DFT results

(2×1)-reconstructed Si(100) surface with each dimer atom capped by a single H, etch step (*Si)2(*SiH)SnF + HF(g) → (*Si)(*SiH)SnF2 + *SiH (HF breaking the Sn-Si back bond; Sn in place of the reacting Si atom), A_cell = 1.18 nm² / transition-state theory on r2SCAN+rVV10 (remark: this method missed its lab check on barriers) / base-10 logarithm of the reaction rate in s⁻¹ per unoccupied site, starting from the gaseous reactant at 1 Torr and 250 °C: -4.9 / base-10 logarithm of the reaction rate in s⁻¹ per unoccupied site, starting from the gaseous reactant at 1 Torr and 600 °C: -1.6 / log₁₀[k(25 °C)/s⁻¹] for reaction from the adsorbed complex: -11.0 / log₁₀[k(250 °C)/s⁻¹] for reaction from the adsorbed complex: -0.7 / log₁₀[k(600 °C)/s⁻¹] for reaction from the adsorbed complex: 4.8
amorphous SiO₂ with an OH coverage of 4.1 nm⁻², etch step (*O)2SiF(OH) + HCl(g) → (*O)SiClF(OH) + *OH (HCl breaking the Si-O back bond), Si site, starting bonds (Å): F 1.59, O 1.59, O 1.61, O 1.63, cell 1.45 nm² / transition-state theory on r2SCAN+rVV10 (remark: this method missed its lab check on barriers; one patch of a glass that a learned potential made; one site of one small amorphous model; the reference surface relaxed to a lower form; the surface is metastable, as it has a lower form) / log10 of the rate per vacant site in s⁻¹ for barrier crossing from the gas phase, 1 Torr and 25 °C: -13.3 / log10 of the rate per vacant site in s⁻¹ for barrier crossing from the gas phase, 1 Torr and 250 °C: -6.7 / log10 of the rate per vacant site in s⁻¹ for barrier crossing from the gas phase, 1 Torr and 600 °C: -3.1 / log10 of the rate coefficient in s⁻¹ for crossing the activation barrier from the adsorbed state, 25 °C: -11.2 / log10 of the rate coefficient in s⁻¹ for crossing the activation barrier from the adsorbed state, 250 °C: -1.2 / log10 of the rate coefficient in s⁻¹ for crossing the activation barrier from the adsorbed state, 600 °C: 4.1